{"formula": "gaseous Cu(CNMe)", "case": "name: (methyl isocyanide)copper", "xc": "CCSD(T)//ωB97X-D3(BJ)", "remark": "not checked against measurements", "vertical ionization energy [eV]": 5.41, "adiabatic ionization energy [eV]": 5.40, "adiabatic electron affinity (the anion is in loosely held pieces) [eV]": 0.91, "anion vertical detachment energy (the anion is in loosely held pieces) [eV]": 1.70}